Simulation summary

Bi2CoRuO8 in Cmmm; r2SCAN+U; formation energy: -1.13 eV/atom